DFT results

At the B2GP-PLYP-D3(BJ)//ωB97X-D3(BJ) level, the Fe(CO)3⁻ + C2H4⁺ ion-pair channel of gas-phase Fe(C2H4)(CO)3 under electron impact (remark: not checked against measurements; a ground state's spin is unsure; spin-contaminated) shows a minimum energy thermochemically required for the reaction at 0 K of 9.64 eV.
At the r2SCAN+rVV10 level, the etch step HF(g) → F (on 3 Co) + H (on 3 Co) (HF breaking its H-F bond) on Co (0001) surface, no adsorbates (0.84 nm² cell) shows a ΔZPE of activation from the adsorbed state of -0.15 eV, a ΔZPE of the transition state relative to the separated reactants of -0.12 eV, a ZPE correction to the adsorption energy before reaction of 0.03 eV and a zero-point correction to ΔE_r, infinitely separated reactants to product of -0.03 eV.
At the r2SCAN+rVV10 level, an unsupported (-111) nanosheet comprising 6 cationic layers of m-ZrO2 (P21/c) (bare, doped with 2 Gd for Zr and 1 O vacancy per 44 Å² cell, dopants in the middle layers) (remark: not checked against measurements; the k-mesh can miss a band edge; 4f levels left out) shows an IP (surface with the higher vacuum level) of 6.86 eV, an ionisation energy on the lower-vacuum-level side of 6.40 eV, an electron affinity (EA) at the higher-vacuum-level face of 3.31 eV, an electron affinity relative to the lower of the film's two vacuum levels of 2.85 eV and a calculated VBM–CBM gap (counting any surface states) of 3.5 eV.
According to r2SCAN-D4//ωB97X-D3(BJ), the gas-phase dissociative ionization e⁻ + ZnCl(NEtMe) → Zn(NEtMe) + Cl⁺ + 2 e⁻ (remark: not checked against measurements) has a minimum energy thermochemically required for the reaction at 0 K of 17.62 eV.